{"formula": "WVO4", "sg": "Pc, #7", "xc": "PBEsol", "avg. NN distance at the W site (6 neighbors) [Å]": 1.975}